1. SrNiGe2 (R-3m, no. 166): DFT-HSE06 near-Fermi-level density of states (DOS, window half-width ≈ 0.4 eV) 0.244 states/eV per atom
2. 2H-NbS2 (P63/mmc, no. 194): DFT (LDA) near-Fermi-level density of states (DOS, window half-width ≈ 0.4 eV) 0.699 states/eV per atom
3. Al5N3As2 (C2): PET-OMat-S+D3(BJ) (machine-learned potential) E_f -0.85 eV per atom
4. Hf2Te3 (R-3): PET-OMAD-S (machine-learned potential) volume per atom 26.9 Å^3/atom